Simulation summary

- ordered Zr0.5Ti0.5NiGe2 (P4mm, No. 99), at 20 GPa: LDA electronic density of states near the Fermi level (within about 0.2 eV) 0.611 states/eV per atom
- V2TiCN2 (P-3m1, No. 164): HSE06 electronic density of states near the Fermi level (within about 0.2 eV) 0.392 states/eV per atom, isotropic shear modulus μ (Hill approximation) 208.2 GPa, Young's modulus (Voigt–Reuss–Hill average) 512.9 GPa, elastic tensor component C11 582.9 GPa, elastic tensor component C12 160.4 GPa, elastic tensor component C13 202.8 GPa
- IrCrTe (Cmcm, No. 63), +2.4% shear strain between [010] and [001]: LDA electronic density of states near the Fermi level (within about 0.2 eV) 0.408 states/eV per atom
- Sn3SiGe4 (Amm2), +1% biaxial strain in the (100) plane, other dimensions held: r2SCAN electronic density of states near the Fermi level (within about 0.2 eV) 0.054 states/eV per atom, ΔE vs. the undeformed cell 2.406 meV/atom, mean in-plane stress σ∥ (positive = tensile) 1.367 GPa